| Crystal | Space group | Case | Method | Remark | Result |
|---|---|---|---|---|---|
| hexagonal SiC | P6$_3$mc, no. 186 | 4H polytype, in shear on (10-11) along [-12-10], other stresses relaxed | DFT-r2SCAN | - | change in volume when sheared to 1.4% strain 0.0 %; change in volume when sheared to 3.5% strain 0.0 %; change in volume when sheared to 7% strain 0.0 %; change in volume when sheared to 10.5% strain 0.0 %; change in volume when sheared to 14% strain 0.0 %; change in volume when sheared to 17.5% strain -0.1 % |
| Si | Fd-3m | ordered alloy with Be on 1 of 16 Si sites, neutral Si15Be cell of symmetry F-43m, in shear on (111) along [11-2], other stresses relaxed | DFT-r2SCAN | - | change in volume when sheared to 21% strain -1.4 %; change in volume when sheared to 24.5% strain -1.9 %; change in volume when sheared to 28% strain -2.6 %; change in volume when sheared to 31.5% strain -3.4 %; change in volume when sheared to 35% strain -4.3 %; change in volume when sheared to 38.5% strain -5.3 % |
| cubic Mo | Im$\bar{3}$m, no. 229 | in biaxial tension in (111), equal strains in the plane, free along its normal | DFT-r2SCAN | past the first instability in r2SCAN | change in volume when biaxially strained by 18% 24.9 %; change in volume when biaxially strained by 20% 28.0 %; change in volume when biaxially strained by 22% 31.1 %; change in volume when biaxially strained by 24% 34.3 % |
| cubic CoSi$_2$ | Fm$\bar{3}$m, no. 225 | fluorite-type structure, in shear on (001) along [110], other stresses relaxed | DFT-r2SCAN | past the first instability in r2SCAN | change in volume when sheared to 14% strain 0.6 % |
| hexagonal Ru | P6$_3$/mmc, no. 194 | in tension along [10-10], other stresses relaxed | DFT-r2SCAN | - | volumetric strain at a tensile strain of 15% 8.2 %; volumetric strain at a tensile strain of 17.5% 9.2 %; volumetric strain at a tensile strain of 20% 10.2 % |
| AlN | P63mc | wurtzite structure, in biaxial tension in (10-10), equal strains in the plane, free along its normal | DFT-r2SCAN | - | change in volume when biaxially strained by 12% 18.2 %; change in volume when biaxially strained by 14% 21.4 %; change in volume when biaxially strained by 16% 24.2 %; change in volume when biaxially strained by 18% 26.7 %; change in volume when biaxially strained by 20% 26.8 % |
| Ge | Fd$\bar{3}$m, no. 227 | ordered alloy with Sn substituting for 1 of 8 Ge atoms, neutral Ge7Sn cell of symmetry P-43m, in tension along [111], other stresses relaxed | DFT-r2SCAN | - | volumetric strain at a tensile strain of 15% 11.8 %; volumetric strain at a tensile strain of 17.5% 13.7 %; volumetric strain at a tensile strain of 20% 15.4 % |
| trigonal SiO$_2$ | P3$_1$21, no. 152 | α-quartz structure, in tension along [10-11], other stresses relaxed | DFT-r2SCAN | the indices depend on the axes' setting, which may be turned 180° about c from the usual one | volumetric strain at a tensile strain of 27.5% 9.2 %; volumetric strain at a tensile strain of 30% 10.1 %; volumetric strain at a tensile strain of 32.5% 11.5 %; volumetric strain at a tensile strain of 35% 12.6 %; volumetric strain at a tensile strain of 37.5% 14.6 % |